First-principles data

AlSb (F4̄3m, no. 216), Be-on-Al substitution, charge state -1; DFT (PBEsol); separation between the beryllium atom and each of its 4 nearest antimony atoms: 2.48 Å; force constant k of the Be–Sb stretch (4 nearest Sb atoms): 3.6 eV/Å²